First-principles data

Rb2LiVCl6 (No. 12) by r2SCAN+U+rVV10 shifted to the HSE06 gap => refractive index at 589 nm (at 22° from a) 1.76, refractive index at 589 nm (nearly perpendicular to the ac plane) 1.77, refractive index at 589 nm (at 21° from c) 1.78
Zr2Cu2Ag (P4/mbm) by r2SCAN => nearest neighbours (Cu–Cu) 2.51 Å, nearest neighbours (Zr–Cu) 2.68 Å, nearest neighbours (Cu–Ag) 2.78 Å